Simulation summary

Task: estimate the HSEsol result for Ba3SiS (space group P3m1) (at 2 GPa).
Answer: calculated band gap 0.79 eV

Q: What does GLLB-SC give for Hf3ZrO8 (space group P-42m) (+1% biaxial strain in the (001) plane)?
A: The calculated band gap is 7.30 eV.